Within r²SCAN, Li2HAsS4 in P1 is found to have an enthalpy of formation of -0.66 eV per atom.
Ag2ZnGeTe4 in I-42m was studied in r²SCAN, where its enthalpy of formation equals -0.19 eV per atom.
Hf3TiS4Se4 in P-3m1 was studied in r²SCAN+D3(BJ), where its enthalpy of formation equals -1.66 eV per atom.
Within OFR2, LaPt4Ag in F-43m is found to have an enthalpy of formation of -0.75 eV per atom.
NaBiSn2O6 in C2/m was studied in GGA-PBEsol, where its enthalpy of formation equals -1.46 eV per atom.
Zr4ZnCdC2 in P-6m2 was studied in r²SCAN-L (remark: doubtful: it includes the strain energy of another functional's geometry), where its enthalpy of formation equals -0.60 eV per atom.
Within GGA-PBEsol, La2MnFeO6 in R-3 is found to have an enthalpy of formation of -2.65 eV per atom.
YIrGe2 in Cmcm was studied in r²SCAN, where its enthalpy of formation equals -0.81 eV per atom.
Y3ScAl4 in Im-3m was studied in r²SCAN-L (remark: doubtful: it includes the strain energy of another functional's geometry), where its enthalpy of formation equals -0.43 eV per atom.
Mn2Hg2OF6 in Fd-3m was studied in PBE+U, where its enthalpy of formation equals -2.21 eV per atom.
Within GGA-PBEsol, Sc3TiN4 in P2/c is found to have an enthalpy of formation of -2.07 eV per atom.
In2Al3NSb4 in R3m was studied in WC (remark: doubtful: it includes the strain energy of another functional's geometry), where its enthalpy of formation equals 0.03 eV per atom.
CaFeNiSi2 in I-4m2 was studied in WC (remark: doubtful: it includes the strain energy of another functional's geometry), where its enthalpy of formation equals -0.61 eV per atom.
Sr2PbH8 in C2/m was studied in RPA@r²SCAN, where its enthalpy of formation equals 0.02 eV per atom.
TiCuB in R3m was studied in AM05 (remark: doubtful: it includes the strain energy of another functional's geometry), where its enthalpy of formation equals -0.44 eV per atom.
NbIr2Al in Fm-3m was studied in PET-OMAD-S (machine-learned potential), where its enthalpy of formation equals -0.51 eV per atom.
Within optB86b-vdW, TiCo5 in F-43m (remark: doubtful) is found to have an enthalpy of formation of -0.11 eV per atom.
NbMo2SiN2 in P4mm was studied in HSE (remark: doubtful: it includes the strain energy of another functional's geometry), where its enthalpy of formation equals -0.16 eV per atom.
P2TeSeS in C2/m was studied in PBEsol+D3(BJ) (remark: doubtful: it relaxed to a cell whose proportions differ from the given one's by over 8%), where its enthalpy of formation equals -0.11 eV per atom.
V6NO in R-3 was studied in DFT-LDA (remark: doubtful: it includes the strain energy of another functional's geometry), where its enthalpy of formation equals -1.02 eV per atom.
RbVOI4 in C2/m was studied in r²SCAN+D3(BJ), where its enthalpy of formation equals -1.37 eV per atom.
B2 NiMn in Pm-3m was studied in RPA@PBEsol (remark: doubtful: it includes the strain energy of another functional's geometry), where its enthalpy of formation equals -0.16 eV per atom.
Within optB88-vdW, MoNi5 in P-62m (remark: doubtful: it includes the strain energy of another functional's geometry) is found to have an enthalpy of formation of -0.05 eV per atom.
C20H8S2 in P2_1/c was studied in r²SCAN+D3(BJ)-ATM, where its enthalpy of formation equals 0.00 eV per atom.